Calculated properties

formula	symmetry	theory	calculated E_g (direct) [eV]	calculated fundamental gap including spin–orbit effects [eV]
tetragonal K2HgTiS4	I-4	r2SCAN+rVV10	1.41	1.33
monoclinic ThSnTe3	P21/m	r2SCAN+rVV10	0.86	0.83